AcNp2F11 in Ibam, #72 was studied in r²SCAN+U, where its mean Bader basin volume (Ac) equals 21.2 Å³, its mean Bader basin volume (Np) equals 16.2 Å³ and its mean Bader basin volume (F) equals 16.4 Å³.

Within r2SCAN, BaZrSi2O7 in P21/c, #14 is found to have a mean Bader basin volume (Ba) of 24.5 Å³, a mean Bader basin volume (Zr) of 10.1 Å³, a mean Bader basin volume (Si) of 2.8 Å³ and a mean Bader basin volume (O) of 16.4 Å³.

K3ZnF6 in P21/c, #14 was studied in r2SCAN, where its mean Bader basin volume (K) equals 19.3 Å³, its mean Bader basin volume (Zn) equals 7.3 Å³ and its mean Bader basin volume (F) equals 16.2 Å³.

Within r2SCAN, V3Rh2Pd3 in Immm, #71 is found to have a mean Bader basin volume (V) of 10.4 Å³, a mean Bader basin volume (Rh) of 15.5 Å³ and a mean Bader basin volume (Pd) of 17.1 Å³.